Computed values

the reaction Ni(iPr-amd)2* → Ni(CH3CH(CH3)NC(CH2)NCH(CH3)CH3)(iPr-amd)* + H* on Ni/Si-terminated NiSi(111) precovered with 3.9 CH3 per nm² (1.54 nm² cell, iPr-amd: N,N'-diisopropylacetamidinate) was studied in harmonic transition-state theory on optB88-vdW//rev-vdW-DF2 (remark: the same calculation in rev-vdW-DF2 missed its lab check on clean surfaces' barriers; an adsorbed state may be short-lived; the surface itself rearranges; the layer rearranges into a higher form than its reference, and a lower one may exist; may be too fast, as any rise to the separated fragments isn't counted), where its log10 of the forward rate constant in s⁻¹ (200 °C) equals -8.4, its log10 of the forward rate constant in s⁻¹ (300 °C) equals -5.6 and its log10 of the forward rate constant in s⁻¹ (400 °C) equals -3.7.
Within harmonic transition-state theory on optB88-vdW//rev-vdW-DF2, the reaction MoO2(acac)2* → MoO2(CH3C(O)CHC(CH2)O)(acac)* + H* on Mo(321) precovered with 5.4 CH3 per nm² (1.67 nm² cell, acac: acetylacetonate) (remark: the same calculation in rev-vdW-DF2 missed its lab check on clean surfaces' barriers; the layer rearranges into a higher form than its reference, and a lower one may exist; a stray imaginary mode, so a lower structure may lie near; the search may have missed a lower arrangement of the layer; may be too fast, as any rise to the separated fragments isn't counted) is found to have a log10 of the forward rate constant in s⁻¹ (200 °C) of 7.8, a log10 of the forward rate constant in s⁻¹ (300 °C) of 8.9 and a log10 of the forward rate constant in s⁻¹ (400 °C) of 9.7.
Si2Cl6 decomposition (Si2Cl6* → 2 SiCl3*) on Si-terminated Mo3Si(110) predosed with 3.0 N(CH3)2 per nm² (slab cell with a surface area of 1.35 nm²) was studied in harmonic transition-state theory on optB88-vdW//rev-vdW-DF2 (remark: the same calculation in rev-vdW-DF2 missed its lab check on clean surfaces' barriers; the layer rearranges into a higher form than its reference, and a lower one may exist; no saddle was found on the path; may be too fast, as any rise to the separated fragments isn't counted), where its log10 of the forward rate constant in s⁻¹ (200 °C) equals 1.6, its log10 of the forward rate constant in s⁻¹ (300 °C) equals 3.6, its log10 of the forward rate constant in s⁻¹ (400 °C) equals 4.9 and its log10 of the reaction probability per collision from the gas (300 °C, if the layer doesn't block it) equals -8.1.
the reaction AlH(hfac)* → Al(hfac)* + H* on Al/Cu-terminated θ-CuAl2(101) (hfac: hexafluoroacetylacetonate) was studied in harmonic transition-state theory on RPBE//rev-vdW-DF2, where its log10 of the forward rate constant in s⁻¹ (200 °C) equals 7.5, its log10 of the forward rate constant in s⁻¹ (300 °C) equals 8.5, its log10 of the forward rate constant in s⁻¹ (400 °C) equals 9.3 and its log10 of the backward rate constant in s⁻¹ (300 °C, per site at unit coverages) equals 7.9.
Within harmonic transition-state theory on r2SCAN+rVV10//rev-vdW-DF2, the reaction CH* → C* + H* on Si-terminated tetragonal WSi2(112) precovered with 4.8 Cl per nm² (slab cell with a surface area of 1.24 nm²) (remark: the same calculation in rev-vdW-DF2 missed its lab check on clean surfaces' barriers; the surface itself rearranges) is found to have a log10 of the forward rate constant in s⁻¹ (200 °C) of -6.0, a log10 of the forward rate constant in s⁻¹ (300 °C) of -2.6, a log10 of the forward rate constant in s⁻¹ (400 °C) of -0.2 and a log10 of the backward rate constant in s⁻¹ (300 °C, per site at unit coverages) of 7.5.
Within harmonic transition-state theory on rev-vdW-DF2, the reaction Mo(N(CH3)2)3(NH)* → Mo(N(CH3)2)2(NH)* + N(CH3)2* on Mo/N-terminated β-Mo2N(001) (remark: this method missed its lab check on barriers) is found to have a log10 of the forward rate constant in s⁻¹ (200 °C) of 4.8, a log10 of the forward rate constant in s⁻¹ (300 °C) of 6.4, a log10 of the forward rate constant in s⁻¹ (400 °C) of 7.6 and a log10 of the backward rate constant in s⁻¹ (300 °C, per site at unit coverages) of 7.7.
Within harmonic transition-state theory on r2SCAN+rVV10//rev-vdW-DF2, *SiH3CH3 → *CH3 + *SiH3 on CoSi(100) (Co/Si-terminated, Si precoverage 13.7 nm⁻²) (slab cell with a surface area of 1.17 nm²) (remark: the same calculation in rev-vdW-DF2 missed its lab check on clean surfaces' barriers; the slab's lower magnetic state isn't used) is found to have a log10 of the forward rate constant in s⁻¹ (200 °C) of -6.8, a log10 of the forward rate constant in s⁻¹ (300 °C) of -3.7, a log10 of the forward rate constant in s⁻¹ (400 °C) of -1.5, a log10 of the backward rate constant in s⁻¹ (300 °C, per site at unit coverages) of -12.9 and a log10 of the reaction probability per collision from the gas (300 °C) of -15.7.
Within harmonic transition-state theory on RPBE//rev-vdW-DF2, the reaction Ru(cymene)(tmm)* → Ru(cymene)* + tmm* on Ru(0001) precovered with 7.5 CO per nm² (1.59 nm² cell, cymene: p-cymene, tmm: trimethylenemethane) (remark: the path may rise further; only an estimate, as no saddle converged; may be too fast, as any rise to the separated fragments isn't counted; the reactant is unbound in this method, so this means little) is found to have a log10 of the forward rate constant in s⁻¹ (200 °C) of -6.5, a log10 of the forward rate constant in s⁻¹ (300 °C) of -3.2 and a log10 of the forward rate constant in s⁻¹ (400 °C) of -1.0.
Within harmonic transition-state theory on optB88-vdW//rev-vdW-DF2, CC(O)CO* → CCO* + CO* on Ir(100) (remark: the same calculation in rev-vdW-DF2 missed its lab check on barriers) is found to have a log10 of the forward rate constant in s⁻¹ (200 °C) of 12.1, a log10 of the forward rate constant in s⁻¹ (300 °C) of 12.4, a log10 of the forward rate constant in s⁻¹ (400 °C) of 12.5 and a log10 of the backward rate constant in s⁻¹ (300 °C, per site at unit coverages) of -2.8.
Within harmonic transition-state theory on optB88-vdW//rev-vdW-DF2, the reaction Rh(C2H4)2(Cp)* + H* → Rh(C2H4)2* + CpH* on Rh(111) precovered with 12.7 H per nm² (slab cell with a surface area of 1.57 nm²) (remark: the same calculation in rev-vdW-DF2 missed its lab check on clean surfaces' barriers; the barrier may be too high, as the path starts above the reactants' lowest state; only an estimate, as no saddle converged; may be too fast, as any rise to the separated fragments isn't counted) is found to have a log10 of the forward rate constant in s⁻¹ (200 °C, per site at unit coverages) of -8.5, a log10 of the forward rate constant in s⁻¹ (300 °C, per site at unit coverages) of -4.7 and a log10 of the forward rate constant in s⁻¹ (400 °C, per site at unit coverages) of -2.0.
Within harmonic transition-state theory on r2SCAN+rVV10//rev-vdW-DF2, the decomposition of surface-bound SiBr2N(CH3)2 to surface-bound N(CH3)2 and SiBr2 on silicon-terminated Mo5Si3(110) (remark: the same calculation in rev-vdW-DF2 missed its lab check on barriers) is found to have a log10 of the forward rate constant in s⁻¹ (200 °C) of 7.6, a log10 of the forward rate constant in s⁻¹ (300 °C) of 8.7, a log10 of the forward rate constant in s⁻¹ (400 °C) of 9.5 and a log10 of the backward rate constant in s⁻¹ (300 °C, per site at unit coverages) of 2.6.
Within harmonic transition-state theory on optB88-vdW//rev-vdW-DF2, the reaction Ni(iPr-amd)2* → Ni(CH3CH(CH3)NC(CH3)NC(CH3)CH3)(iPr-amd)* + H* on Al/Ni-terminated NiAl(110) precovered with 3.0 C2H5 per nm² (1.64 nm² cell, iPr-amd: N,N'-diisopropylacetamidinate) (remark: the same calculation in rev-vdW-DF2 missed its lab check on clean surfaces' barriers; may be too fast, as any rise to the separated fragments isn't counted) is found to have a log10 of the forward rate constant in s⁻¹ (200 °C) of 3.6, a log10 of the forward rate constant in s⁻¹ (300 °C) of 5.7, a log10 of the forward rate constant in s⁻¹ (400 °C) of 7.1 and a log10 of the reaction probability per collision from the gas (300 °C, if the layer doesn't block it) of -1.3.